Simulation summary

formula  symmetry  case  theory  remark  result  experiment
Pb5CdSe3Te3  P3m1  -4.5% biaxial strain in the (11-20) plane, other dimensions held  r²SCAN  doubtful: two programs disagree under PBEsol  E(ε) − E(0) 49.75 meV/atom  -
Mg₂ScTaO₆  R3, no. 146  -  GGA-PBEsol  -  enthalpy of formation -3.10 eV/atom  -
Pd2AlSn  P21/c  -  r²SCAN  -  mean atomic volume 17.4 Å³ per atom  -
Co₇Au  Fm3̄m, no. 225  -  LDA  -  magnetic moment 1.38 μB per atom  -
InGa₃P₂Sb₂  Cmm2, no. 35  fixed InAl₃P₂Sb₂ cell  r²SCAN  -  Debye temperature ΘD from the average sound velocity 304.9 K  -
CoPtPd₂  Pmm2, no. 25  -  MACE-MPA-0 (machine-learned potential)  -  Hill-averaged shear modulus GH 71.28 GPa; Hill-averaged Young's modulus 190.1 GPa; Poisson's ratio (Hill) 0.334; polycrystalline longitudinal elastic wave velocity vl 4.628 km s⁻¹; transverse sound velocity vt of the polycrystalline aggregate 2.312 km s⁻¹; Debye temperature ΘD from the average sound velocity 316.4 K  -
PbMnWO₆  P312, no. 149  fixed BaMnWO₆ cell  vdW-DF-C09  -  magnetic moment 0.33 μB per atom  -
C2H3P  Cmc21  -  rVV10  doubtful: two programs disagree under rVV10  mean atomic volume 13.0 Å³ per atom  -
MnRuI₆  C2/m, no. 12  -  LDA  -  average DOS within approximately ±0.2 eV of the Fermi level 1.012 states/eV per atom; spin polarization near EF 3.39 %; max. atomic spin moment ms 4.206 μ_B  -
Al5PAs4  Imm2  -  optB88-vdW  -  reciprocal of the direction-averaged inverse hole effective mass 0.367 mₑ  -
LaLuO₃  P3m1, no. 156  +1.5% axial strain in the [112̄0] direction  AM05  doubtful  electron effective mass 1.11 mₑ  -
Gd₃Cd₇  Cmmm, no. 65  -  GGA-PBEsol  -  crystal density 9.069 g/cm3; average nearest-neighbor distance 3.008 Å; unit-cell parameter a 4.916 Å; lattice constant b 19.82 Å; lattice parameter c 4.731 Å; average of the 12 shortest interatomic distances from the Cd site 3.211 Å  -
PdSn  P2₁/m, no. 11  -  r²SCAN  -  computed energy band gap 0.00 eV  PdSn (B31, Pnma): band gap 0 eV (a metal, no gap)
Pd₄B  R3̄m, no. 166  -  SCAN+rVV10  -  computed energy band gap 0.00 eV  -
WAgCoCu  F4̄3m, no. 216  -  GGA-PBEsol  doubtful: the cell is unstable against strain in DFT  elastic stiffness constant C11 196.6 GPa; elastic stiffness constant C12 223.6 GPa; elastic stiffness constant C44 60.22 GPa  -
InAlPSb  P21/m  -  r²SCAN  -  average DOS within approximately ±0.2 eV of the Fermi level 0.281 states/eV per atom  -